compound & theory & remark & result \\
\hline
a single Mg adatom on Mo(211) & transition-state theory on PBEsol with r2SCAN+rVV10's prefactor & the same calculation in r2SCAN+rVV10 missed its lab check on barriers & per-path rate constant for hopping in the lowest-barrier direction at 25 °C 6.3e+08 s⁻¹; per-path rate constant for hopping in the lowest-barrier direction at 100 °C 3.5e+09 s⁻¹; per-path rate constant for hopping in the lowest-barrier direction at 250 °C 2.5e+10 s⁻¹; per-path rate constant for hopping in the lowest-barrier direction at 400 °C 7.3e+10 s⁻¹ \\
individual cobalt adatom on a two-monolayer pseudomorphic platinum film on Ir(111) & transition-state theory on RPBE with r2SCAN+rVV10's prefactor & not checked against measurements; the added element's arrangement is assumed & per-path rate constant for hopping in the lowest-barrier direction at 25 °C 4e+09 s⁻¹; per-path rate constant for hopping in the lowest-barrier direction at 100 °C 1.4e+10 s⁻¹; per-path rate constant for hopping in the lowest-barrier direction at 250 °C 6.1e+10 s⁻¹ \\
Ir/Au(111) (single adatom, 3% biaxial tensile strain) & transition-state theory on r2SCAN+rVV10 & not checked against measurements; the adatom is metastable, as it's lower once it enters or rearranges the surface; functionals disagree on its spin & per-path rate constant for hopping in the lowest-barrier direction at 25 °C 2.3e+09 s⁻¹; per-path rate constant for hopping in the lowest-barrier direction at 100 °C 9.8e+09 s⁻¹; per-path rate constant for hopping in the lowest-barrier direction at 250 °C 5e+10 s⁻¹; per-path rate constant for hopping in the lowest-barrier direction at 400 °C 1.3e+11 s⁻¹ \\
a single P adatom on bare GaN(10-10) & transition-state theory on r2SCAN+rVV10 & this method missed its lab check on barriers; the search for paths was incomplete; a saddle lies slightly off the traced path; a lower route may have been missed; may depend on the cell and k-mesh & per-path rate constant for hopping in the lowest-barrier direction at 25 °C 5.8e-15 s⁻¹; per-path rate constant for hopping in the lowest-barrier direction at 100 °C 1.5e-09 s⁻¹; per-path rate constant for hopping in the lowest-barrier direction at 250 °C 0.0023 s⁻¹; per-path rate constant for hopping in the lowest-barrier direction at 400 °C 6.2 s⁻¹ \\
Pt/Al(111) (single adatom, 1.5% biaxial tensile strain) & transition-state theory on RPBE & not checked against measurements; the adatom is metastable, as it's lower once it enters or rearranges the surface; the prefactor is assumed, and may be tenfold off & per-path rate constant for hopping in the lowest-barrier direction at 25 °C 2.2e+11 s⁻¹ \\
a single W adatom on V(110) & transition-state theory on RPBE with PBEsol's prefactor & the same calculation in r2SCAN+rVV10 missed its lab check on barriers; the slab's magnetism may be an artefact & per-path rate constant for hopping in the lowest-barrier direction at 25 °C 4.3e+06 s⁻¹; per-path rate constant for hopping in the lowest-barrier direction at 100 °C 5.7e+07 s⁻¹; per-path rate constant for hopping in the lowest-barrier direction at 250 °C 1.1e+09 s⁻¹; per-path rate constant for hopping in the lowest-barrier direction at 400 °C 5.4e+09 s⁻¹ \\
indium adatom on ruthenium (10$\bar{1}$0) & transition-state theory on PBEsol & the same calculation in r2SCAN+rVV10 missed its lab check on barriers; only a scale, as the barrier is under 3 kT & per-path rate constant for hopping in the lowest-barrier direction at 400 °C 1.4e+11 s⁻¹ \\
Mn/Cu(100) (single adatom, 3% biaxial tensile strain) & transition-state theory on r2SCAN+rVV10 & not checked against measurements & per-path rate constant for hopping in the lowest-barrier direction at 25 °C 35000 s⁻¹; per-path rate constant for hopping in the lowest-barrier direction at 100 °C 1.4e+06 s⁻¹; per-path rate constant for hopping in the lowest-barrier direction at 250 °C 9.8e+07 s⁻¹; per-path rate constant for hopping in the lowest-barrier direction at 400 °C 1e+09 s⁻¹ \\
chromium adatom on tungsten (100) & transition-state theory on r2SCAN+rVV10 & this method missed its lab check on barriers; functionals disagree on its spin; the slab's magnetism may be an artefact & per-path rate constant for hopping in the lowest-barrier direction at 25 °C 5.7 s⁻¹; per-path rate constant for hopping in the lowest-barrier direction at 100 °C 1400 s⁻¹; per-path rate constant for hopping in the lowest-barrier direction at 250 °C 780000 s⁻¹; per-path rate constant for hopping in the lowest-barrier direction at 400 °C 2.5e+07 s⁻¹ \\
lone Ag adatom on biaxially stretched single-layer MoS$_2$ (3% tensile strain) & transition-state theory on PBEsol with r2SCAN+rVV10's prefactor & the same calculation in r2SCAN+rVV10 missed its lab check on barriers & per-path rate constant for hopping in the lowest-barrier direction at 25 °C 6.2e+10 s⁻¹ \\
cobalt adatom on rhodium (110) & transition-state theory on RPBE with PBEsol's prefactor & the same calculation in r2SCAN+rVV10 missed its lab check on barriers & per-path rate constant for hopping in the lowest-barrier direction at 25 °C 410000 s⁻¹; per-path rate constant for hopping in the lowest-barrier direction at 100 °C 9.2e+06 s⁻¹; per-path rate constant for hopping in the lowest-barrier direction at 250 °C 3.2e+08 s⁻¹; per-path rate constant for hopping in the lowest-barrier direction at 400 °C 2.3e+09 s⁻¹ \\
single germanium adatom on a bare RuAl(110) surface & transition-state theory on r2SCAN+rVV10 with rev-vdW-DF2's prefactor & this method missed its lab check on barriers; the program warned about an electronic state; the slab's magnetism may be an artefact; the prefactor is assumed, and may be tenfold off & per-path rate constant for hopping in the lowest-barrier direction at 25 °C 6.6e-06 s⁻¹; per-path rate constant for hopping in the lowest-barrier direction at 100 °C 0.028 s⁻¹; per-path rate constant for hopping in the lowest-barrier direction at 250 °C 390 s⁻¹; per-path rate constant for hopping in the lowest-barrier direction at 400 °C 76000 s⁻¹ \\
lone Pt adatom on 3% biaxially compressed Ag(111) & transition-state theory on RPBE with r2SCAN+rVV10's prefactor & not checked against measurements; only a scale, as the barrier is under 3 kT & per-path rate constant for hopping in the lowest-barrier direction at 25 °C 2.2e+11 s⁻¹; per-path rate constant for hopping in the lowest-barrier direction at 100 °C 3.2e+11 s⁻¹; per-path rate constant for hopping in the lowest-barrier direction at 250 °C 4.8e+11 s⁻¹; per-path rate constant for hopping in the lowest-barrier direction at 400 °C 6.1e+11 s⁻¹ \\
single silicon adatom on a bare MgO(100) surface & transition-state theory on PBEsol with r2SCAN+rVV10's prefactor & the same calculation in r2SCAN+rVV10 missed its lab check on barriers; assumes that the spin changes freely along the path & per-path rate constant for hopping in the lowest-barrier direction at 25 °C 2.7 s⁻¹; per-path rate constant for hopping in the lowest-barrier direction at 100 °C 670 s⁻¹; per-path rate constant for hopping in the lowest-barrier direction at 250 °C 350000 s⁻¹; per-path rate constant for hopping in the lowest-barrier direction at 400 °C 1.1e+07 s⁻¹ \\
gold adatom on niobium (110) & transition-state theory on RPBE with r2SCAN+rVV10's prefactor & the same calculation in r2SCAN+rVV10 missed its lab check on barriers & per-path rate constant for hopping in the lowest-barrier direction at 25 °C 9.6e+06 s⁻¹; per-path rate constant for hopping in the lowest-barrier direction at 100 °C 9.3e+07 s⁻¹; per-path rate constant for hopping in the lowest-barrier direction at 250 °C 1.2e+09 s⁻¹; per-path rate constant for hopping in the lowest-barrier direction at 400 °C 5.2e+09 s⁻¹ \\
single Pt adatom on a pseudomorphic Ru monolayer on Pt(111) & transition-state theory on r2SCAN+rVV10 with PBEsol's prefactor & not checked against measurements; the program warned about an electronic state; the slab's magnetism may be an artefact; the added element's arrangement is assumed & per-path rate constant for hopping in the lowest-barrier direction at 25 °C 13000 s⁻¹; per-path rate constant for hopping in the lowest-barrier direction at 100 °C 580000 s⁻¹; per-path rate constant for hopping in the lowest-barrier direction at 250 °C 4.5e+07 s⁻¹; per-path rate constant for hopping in the lowest-barrier direction at 400 °C 5.1e+08 s⁻¹ \\
niobium adatom on osmium (0001) & transition-state theory on r2SCAN+rVV10 & this method missed its lab check on barriers & per-path rate constant for hopping in the lowest-barrier direction at 25 °C 2600 s⁻¹; per-path rate constant for hopping in the lowest-barrier direction at 100 °C 170000 s⁻¹; per-path rate constant for hopping in the lowest-barrier direction at 250 °C 2e+07 s⁻¹; per-path rate constant for hopping in the lowest-barrier direction at 400 °C 2.8e+08 s⁻¹ \\
a single Si adatom on bare InP(110) & transition-state theory on PBEsol with r2SCAN+rVV10's prefactor & the same calculation in r2SCAN+rVV10 missed its lab check on barriers; the adatom is metastable, as it's lower once it enters or rearranges the surface & per-path rate constant for hopping in the lowest-barrier direction at 25 °C 11 s⁻¹; per-path rate constant for hopping in the lowest-barrier direction at 100 °C 2500 s⁻¹; per-path rate constant for hopping in the lowest-barrier direction at 250 °C 1.2e+06 s⁻¹; per-path rate constant for hopping in the lowest-barrier direction at 400 °C 3.8e+07 s⁻¹ \\
Al/Ti(0001) (single adatom, 1.5% biaxial tensile strain) & transition-state theory on RPBE with PBEsol's prefactor & not checked against measurements & per-path rate constant for hopping in the lowest-barrier direction at 25 °C 7.7e+10 s⁻¹; per-path rate constant for hopping in the lowest-barrier direction at 100 °C 1.7e+11 s⁻¹ \\
yttrium adatom on tantalum (110) & transition-state theory on PBEsol with r2SCAN+rVV10's prefactor & the same calculation in r2SCAN+rVV10 missed its lab check on barriers; only a scale, as the barrier is under 3 kT & per-path rate constant for hopping in the lowest-barrier direction at 250 °C 1.4e+11 s⁻¹; per-path rate constant for hopping in the lowest-barrier direction at 400 °C 2.4e+11 s⁻¹ \\
one Au atom adsorbed on F-covered TiN(111) (1 ML F at the positions of the next N plane) & transition-state theory on r2SCAN+rVV10 & this method missed its lab check on barriers; the adatom is metastable, as it's lower once it enters or rearranges the surface; a lower route may have been missed; an idealized termination; only a scale, as the barrier is under 3 kT & per-path rate constant for hopping in the lowest-barrier direction at 400 °C 7.1e+10 s⁻¹ \\
a single Cr adatom on Re(0001) & transition-state theory on PBEsol with r2SCAN+rVV10's prefactor & the same calculation in r2SCAN+rVV10 missed its lab check on barriers; functionals disagree on its spin & per-path rate constant for hopping in the lowest-barrier direction at 25 °C 3.8e+09 s⁻¹; per-path rate constant for hopping in the lowest-barrier direction at 100 °C 1.3e+10 s⁻¹; per-path rate constant for hopping in the lowest-barrier direction at 250 °C 5.4e+10 s⁻¹ \\
Pt/1T-HfSe$_2$ monolayer (single adatom) & transition-state theory on rev-vdW-DF2 with r2SCAN+rVV10's prefactor & the same calculation in r2SCAN+rVV10 missed its lab check on barriers & per-path rate constant for hopping in the lowest-barrier direction at 25 °C 1600 s⁻¹; per-path rate constant for hopping in the lowest-barrier direction at 100 °C 110000 s⁻¹; per-path rate constant for hopping in the lowest-barrier direction at 250 °C 1.3e+07 s⁻¹; per-path rate constant for hopping in the lowest-barrier direction at 400 °C 2e+08 s⁻¹ \\
a single Pt adatom on monolayer 1T-PtSe2 & transition-state theory on r2SCAN+rVV10 & this method missed its lab check on barriers & per-path rate constant for hopping in the lowest-barrier direction at 25 °C 3.8e+10 s⁻¹ \\